crystal & system & method & remark & result \\
\hline
amorphous In-Ga-O with In:Ga = 1:5 & O vacancy with one H 2.8 Å away (charge 0; as H on metal; the missing O was bonded to 1 In and 2 Ga; the metals nearest to the vacant site are Ga at 2.1 Å, In at 2.2 Å, Ga at 2.6 Å, In at 2.8 Å and Ga at 3.2 Å) & HSE06 on r²SCAN geometries & not checked against measurements; a learned potential made the glass; this form is never the stable one in HSE06 & standard deviation of the whole ESR pattern from In, Ga and H hyperfine splittings 493.0 mT; standard deviation of the whole ESR pattern from In, Ga and H hyperfine splittings (without the nucleus that adds most) 64.5 mT; participation ratio of the spin (as a share of a cell of about 180 atoms) 0.031 \\
amorphous Ga-Zn oxide (Ga:Zn = 1:2) & O vacancy holding one H (charge 0; as H on metal; the missing O was bonded to 2 Ga and 1 Zn; nearest metals Ga at 1.7 Å, Ga at 2.0 Å, Zn at 2.1 Å, Zn at 2.5 Å and Zn at 3.4 Å) & r²SCAN & not checked against measurements; a learned potential made the glass; this form is never the stable one in HSE06 & standard deviation of the whole ESR pattern from In, Ga and H hyperfine splittings 85.6 mT; standard deviation of the whole ESR pattern from In, Ga and H hyperfine splittings (without the nucleus that adds most) 12.1 mT; participation ratio of the spin (as a share of a cell of about 160 atoms) 0.047 \\
amorphous In-Ga-Zn oxide (In:Ga:Zn = 2:1:3) & O vacancy with one H 2.1 Å away (charge 0; as H on metal; the missing O was bonded to 2 In, 1 Ga and 1 Zn; the metals nearest to the vacant site are In at 1.7 Å, In at 1.8 Å, Ga at 2.5 Å, Zn at 2.6 Å and Zn at 3.2 Å) & r²SCAN & not checked against measurements; a learned potential made the glass; this form is never the stable one in HSE06 & standard deviation of the whole ESR pattern from In, Ga and H hyperfine splittings 264.2 mT; standard deviation of the whole ESR pattern from In, Ga and H hyperfine splittings (without the nucleus that adds most) 145.6 mT; participation ratio of the spin (as a share of a cell of about 160 atoms) 0.061 \\
amorphous In-Ga-Zn oxide (In:Ga:Zn = 3:2:1) & O vacancy holding one H (charge 0; as H on metal; the missing O was bonded to 1 In, 1 Ga and 2 Zn; nearest metals Zn at 1.9 Å, Ga at 1.9 Å, Zn at 2.4 Å, In at 2.4 Å and Ga at 2.6 Å) & HSE06 on r²SCAN geometries & not checked against measurements; a learned potential made the glass; this form is never the stable one in HSE06 & standard deviation of the whole ESR pattern from In, Ga and H hyperfine splittings 78.4 mT; standard deviation of the whole ESR pattern from In, Ga and H hyperfine splittings (without the nucleus that adds most) 5.2 mT; participation ratio of the spin (as a share of a cell of about 170 atoms) 0.034 \\
amorphous InGaZnO_x (In/Ga/Zn molar ratio 3/1/2) & O vacancy holding one H (charge 0; with one electron trapped on metals) & LAK on r²SCAN geometries & not checked against measurements; a learned potential made the glass; such forms are almost never the stable ones; most sites may ionize in a larger cell & standard deviation of the whole ESR pattern from In, Ga and H hyperfine splittings (mean over 7 sites) 393.3 mT; standard deviation of the whole ESR pattern from In, Ga and H hyperfine splittings (lowest of 7 sites) 65.9 mT; standard deviation of the whole ESR pattern from In, Ga and H hyperfine splittings (highest of 7 sites) 768.5 mT; scatter (1σ) of the standard deviation of the whole ESR pattern from In, Ga and H hyperfine splittings (over 7 sites) 325.0 mT \\